When KScSiS₄ (C2/m, #12) is calculated with HSEsol (remark: without LO-TO splitting), the top zone-centre optical mode is 574 1/cm.

We ran r²SCAN+U on FePtO₃ (R3̄, #148) and found that its formation energy per atom is -1.02 eV/atom.

When CuHg₂AlTe₄ (I4̄2m, #121) is calculated with r²SCAN, the volume per atom is 31.1 A^3/atom.

When GdLuO₃ (R3c, #161) (temperature: 300) is calculated with r²SCAN (remark: without scattering by spins), the r2SCAN-BTE phonon thermal conductivity at 300 K, maximised over all directions is 11.43 W/(m K), the average LTC at 300 K excluding isotope scattering, from r2SCAN Boltzmann transport calculations is 10.96 W/(m K), the lattice thermal conductivity κ_a at 300 K from r2SCAN BTE calculations is 11.43 W/(m K), the component of the lattice thermal conductivity tensor along b at 300 K (DFT-r2SCAN, BTE) is 11.43 W/(m K) and the c-axis lattice thermal conductivity at 300 K from the Boltzmann transport equation with r2SCAN is 9.89 W/(m K).

When Sr₂RhCd (P2₁/m, #11) is calculated with r²SCAN, the magnetic moment is 0.00 μB per atom.

When Zr4O5F (P-42m) is calculated with r²SCAN, from the Fermi surface, the average plasma frequency is 3.03 eV.

We ran HSE06 on BaCd₄S₅ (P4̄m2, #115) and found that its theoretical VBM–CBM gap is 2.46 eV.

Measurements on ZrN (Fm-3m) find a shear modulus of 159 GPa (NaCl type) and a Young's modulus of 510 GPa (fcc). When rocksalt ZrN is calculated with r²SCAN, the rigidity modulus is 157 GPa and the E-modulus is 392 GPa.

When BaPdF6 (R-3m) (wavelength: 193) is calculated with HSE06 with independent particles, the optical absorption coefficient at 193 nm (HSE06 bands) is 75.82 per μm, the ion-clamped IPA dielectric constant computed on HSE06 bands is 2.91 and the Abbe number from the HSE06 band structure is 29.4.

We ran r²SCAN+U on NiAu3O6 (P3121) (temperature: 300, grain: 50) and found that its four-phonon contribution to the total scattering rate of heat-carrying phonons at 300 K (BTE, r2SCAN+U) is 3.7 %, its MFP above which phonons contribute half of κ_L at 300 K from the Boltzmann transport equation with r²SCAN+U is 93.9 nm and its κ_L/κ_L,bulk for 50 nm grains at 300 K (r2SCAN+U) is 39 %.

When AuBe₂ (Fd3̄m, #227) is calculated with G0W0 from r²SCAN, the excited-electron lifetime at 2 eV from one-shot GW is 21.3 fs, the electron IMFP at 2 eV (G0W0) is 20.6 nm, the electron IMFP at 5 eV (G0W0) is 4.9 nm, the G0W0 hole lifetime at 2 eV is 15.4 fs and the inelastic mean free path (IMFP) of 2 eV holes from G₀W₀ is 11.8 nm.

When Ca₃PbTe₄ (Pmmm, #47) is calculated with Boltzmann transport at a constant relaxation time (r²SCAN's bands fitted to HSE06's, with spin-orbit coupling), the conductivity effective mass m*_c at 600 K for a hole concentration of 10²¹ cm⁻³ is 0.48 m_e, the p-type Seebeck coefficient S (CRTA, p = 10²¹ cm⁻³, T = 600 K) is 76 μV/K, the best-to-worst-axis S²σ ratio at 600 K, at the electron concentration that maximises the best-axis S²σ is 182.2, the peak σS² along the most favourable axis relative to σS² along the least favourable axis at equal p-type doping (600 K) is 15.9, the N_v*K* at 600 K for an electron density of 10²¹ cm⁻³ is 2.2 and the complexity factor N_v*K* for p-type doping of 10²¹ carriers/cm³ at 600 K is 4.5.

When LuZnAlC2 (P3m1) (temperature: 300, mass of: C, mass: 3.0) is calculated with Boltzmann equation in r²SCAN, with C's mass set to 3, the off-diagonal share of the phonon thermal conductivity at 300 K from r2SCAN Boltzmann transport with one atomic species assigned a different mass is 0.49 %, the 4-phonon to total scattering rate ratio τ_4ph⁻¹/τ_tot⁻¹ for heat-carrying modes with one element's mass rescaled (phonon BTE, r2SCAN, 300 K) is 4.8 %, the κ-weighted median phonon MFP at 300 K with mass substitution on one element (Boltzmann transport, r2SCAN meta-GGA) is 108.2 nm, the κ_L along a at 300 K (BTE, r2SCAN, one element's mass modified) is 24.22 W/(m K), the κ_L along b at 300 K (r2SCAN, phonon BTE, modified mass for one element) is 24.22 W/(m K) and the lattice thermal conductivity along the c axis at 300 K (BTE, r2SCAN, one element's mass modified) is 17.01 W/(m K).

We ran r²SCAN on the (1 1 1) surface of ScTi₂Ru₃ (P4/mmm, #123) and found that its E_vac − E_F is 3.98 eV.

When Al2VS4 (P-3m1) (temperature: 300) is calculated with Boltzmann equation in r²SCAN+rVV10 (remark: without scattering by spins), the r²SCAN+rVV10 κ_l,avg at T = 300 K is 22.7 W/(m K), the minimum over directions of the lattice thermal conductivity κ_l at 300 K from r2SCAN Boltzmann transport is 3.53 W/(m K) and the lattice thermal conductivity anisotropy ratio κ_max/κ_min at 300 K (BTE, r2SCAN) is 9.15.

When Cs₂Te₂Se (Cc, #9) is calculated with PBEsol, the theoretical lowest direct bandgap is 0.82 eV and the theoretical band gap including spin-orbit coupling is 0.60 eV.